DFT results

DFT-r2SCAN predicts that Ru2SbAsS2 (P21) has an average electron effective mass of 1.00 m_e.

WC predicts that Ba1 Bi1 Li1 (P4/nmm) has an average electron effective mass of 0.46 m_e.

HISS+SOC gives Pb7S2Se2Te3 (P-1) (remark: doubtful: the gap is so narrow that the bands may be inverted) an average electron effective mass of 0.05 m_e.

DFT-HSE06 gives a two-dimensional structure of Ge1 I2 (P6_3mc) (1 layer) an average electron effective mass of 0.23 m_e.